DFT results

When MnSi₂ (P6₄22, No. 181) is calculated with DFT-PBEsol, the calculated E_g is 0.00 eV.